Compound & System & Method & Remark & Result \\
\hline
*IrHCl₂ → *IrCl₂ + *H over Ir(111) & - & harmonic transition-state theory on r2SCAN+rVV10//rev-vdW-DF2 & the same calculation in rev-vdW-DF2 missed its lab check on barriers & log10 k$_{fwd}$ (s⁻¹) at 200 °C 9.2; log10 k$_{fwd}$ (s⁻¹) at 300 °C 9.9; log10 k$_{fwd}$ (s⁻¹) at 400 °C 10.4 \\
reaction cyclo[CH(SiCl3)CHCHCHCH]* → cyclo[CH(SiCl2)CHCHCHCH]* + Cl* on Si-terminated hexagonal MoSi2(10-11) & - & harmonic transition-state theory on RPBE//rev-vdW-DF2 & the barrier may be too low, as DFT didn't follow the whole path & log10 k$_{fwd}$ (s⁻¹) at 200 °C -2.9; log10 k$_{fwd}$ (s⁻¹) at 300 °C -0.1; log10 k$_{fwd}$ (s⁻¹) at 400 °C 1.8; log10 of the reverse reaction rate per site in s⁻¹ at unit coverages and 300 °C -1.9; log10 of the reaction probability per gas-surface collision at 300 °C -17.5 \\
surface reaction SiF(CH$_{3}$)$_{2}$_ads → Si(CH$_{3}$)$_{2}$_ads + F_ads on single-crystal Mo(110) & - & harmonic transition-state theory on rev-vdW-DF2 & this method missed its lab check on barriers & log10 k$_{fwd}$ (s⁻¹) at 200 °C 8.0; log10 k$_{fwd}$ (s⁻¹) at 300 °C 8.9; log10 k$_{fwd}$ (s⁻¹) at 400 °C 9.6; log10 of the reverse reaction rate per site in s⁻¹ at unit coverages and 300 °C 8.9 \\
surface reaction CHCHCHCCCHO_ads → CHCHCHCCCO_ads + H_ads on single-crystal Ru(10$\bar{1}$1) & - & harmonic transition-state theory on rev-vdW-DF2 & this method missed its lab check on barriers & log10 k$_{fwd}$ (s⁻¹) at 200 °C 4.1; log10 k$_{fwd}$ (s⁻¹) at 300 °C 5.8; log10 k$_{fwd}$ (s⁻¹) at 400 °C 7.0; log10 of the reverse reaction rate per site in s⁻¹ at unit coverages and 300 °C 5.1 \\
reaction Al(CH3)* → Al* + CH3* on Al-terminated Al3Ta(110) & - & harmonic transition-state theory on RPBE//rev-vdW-DF2 & - & log10 k$_{fwd}$ (s⁻¹) at 200 °C 5.3; log10 k$_{fwd}$ (s⁻¹) at 300 °C 6.4; log10 k$_{fwd}$ (s⁻¹) at 400 °C 7.2; log10 of the reverse reaction rate per site in s⁻¹ at unit coverages and 300 °C 6.1 \\
the reaction Al(N(CH3)2)(acac)* → Al(N(CH3)2)* + acac* on Al-terminated RuAl(100) & acac: acetylacetonate & harmonic transition-state theory on RPBE//rev-vdW-DF2 & - & log10 k$_{fwd}$ (s⁻¹) at 200 °C -3.5; log10 k$_{fwd}$ (s⁻¹) at 300 °C -0.5; log10 k$_{fwd}$ (s⁻¹) at 400 °C 1.6; log10 of the reverse reaction rate per site in s⁻¹ at unit coverages and 300 °C 8.3 \\
surface reaction CH$_{3}$CH$_{2}$CH$_{3}$_ads → CH$_{3}$CH$_{2}$CH$_{2}$_ads + H_ads on single-crystal Rh(211) & - & harmonic transition-state theory on optB88-vdW//rev-vdW-DF2 & the same calculation in rev-vdW-DF2 missed its lab check on barriers & log10 k$_{fwd}$ (s⁻¹) at 200 °C 8.7; log10 k$_{fwd}$ (s⁻¹) at 300 °C 9.4; log10 k$_{fwd}$ (s⁻¹) at 400 °C 9.9; log10 of the reverse reaction rate per site in s⁻¹ at unit coverages and 300 °C 6.8; log10 of the reaction probability per gas-surface collision at 300 °C -1.6 \\
splitting of molecularly adsorbed B2 into 2 B adatoms on the Si-terminated PtSi(011) facet (axes ordered b < a < c) & - & harmonic transition-state theory on r2SCAN+rVV10//rev-vdW-DF2 & the same calculation in rev-vdW-DF2 missed its lab check on barriers; the saddle has no imaginary mode on a rigid slab; the barrier may be too low, as DFT didn't follow the whole path & log10 k$_{fwd}$ (s⁻¹) at 200 °C -0.9; log10 k$_{fwd}$ (s⁻¹) at 300 °C 1.4; log10 k$_{fwd}$ (s⁻¹) at 400 °C 3.1; log10 of the reverse reaction rate per site in s⁻¹ at unit coverages and 300 °C 4.8 \\
SiH$_{3}$Cl* → SiH$_{3}$* + Cl* on the Si-terminated NbSi$_{2}$(10$\bar{1}$2) surface & - & harmonic transition-state theory on RPBE//rev-vdW-DF2 & - & log10 k$_{fwd}$ (s⁻¹) at 200 °C 10.0; log10 k$_{fwd}$ (s⁻¹) at 300 °C 10.4; log10 k$_{fwd}$ (s⁻¹) at 400 °C 10.7; log10 of the reverse reaction rate per site in s⁻¹ at unit coverages and 300 °C 6.0; log10 of the reaction probability per gas-surface collision at 300 °C -4.5 \\
the reaction Ti(N(CH3)2)2Cl2* + AlI2* → Ti(N(CH3)2)2Cl* + AlClI2* on Al-terminated Al3Ti(110) & - & harmonic transition-state theory on r2SCAN+rVV10//rev-vdW-DF2 & the same calculation in rev-vdW-DF2 missed its lab check on barriers; further bonds break past the saddle & lg(k$_{f}$/s⁻¹) at 200 °C, site-normalised, unit coverages 7.2; lg(k$_{f}$/s⁻¹) at 300 °C, site-normalised, unit coverages 8.2; lg(k$_{f}$/s⁻¹) at 400 °C, site-normalised, unit coverages 8.9; log10 of the reverse reaction rate per site in s⁻¹ at unit coverages and 300 °C 7.0 \\
*Ti(NH)I$_{4}$ → *Ti(NH)I$_{3}$ + *I on the N/Ti-terminated TiN(100) facet & - & harmonic transition-state theory on optB88-vdW//rev-vdW-DF2 & the same calculation in rev-vdW-DF2 missed its lab check on barriers; the barrier may be too low, as DFT didn't follow the whole path & log10 k$_{fwd}$ (s⁻¹) at 200 °C 9.9; log10 k$_{fwd}$ (s⁻¹) at 300 °C 10.3; log10 k$_{fwd}$ (s⁻¹) at 400 °C 10.6; log10 of the reverse reaction rate per site in s⁻¹ at unit coverages and 300 °C 0.5 \\
*SiF → *F + *Si on TiSi$_{2}$(111) (C54 phase, Si-terminated) & - & harmonic transition-state theory on RPBE//rev-vdW-DF2 & the surface itself rearranges & log10 k$_{fwd}$ (s⁻¹) at 200 °C 3.6; log10 k$_{fwd}$ (s⁻¹) at 300 °C 5.2; log10 k$_{fwd}$ (s⁻¹) at 400 °C 6.4; log10 of the reverse reaction rate per site in s⁻¹ at unit coverages and 300 °C 4.6 \\
reaction Al(CH3CH(CH2)CH3)(iPr-amd)* → Al(iPr-amd)* + CH3CH(CH2)CH3* on Al-terminated θ-CuAl2(001) & iPr-amd: N,N'-diisopropylacetamidinate & harmonic transition-state theory on r2SCAN+rVV10//rev-vdW-DF2 & the same calculation in rev-vdW-DF2 missed its lab check on barriers; the saddle has no imaginary mode on a rigid slab & log10 k$_{fwd}$ (s⁻¹) at 200 °C 6.8; log10 k$_{fwd}$ (s⁻¹) at 300 °C 7.9; log10 k$_{fwd}$ (s⁻¹) at 400 °C 8.7; log10 of the reverse reaction rate per site in s⁻¹ at unit coverages and 300 °C 8.7 \\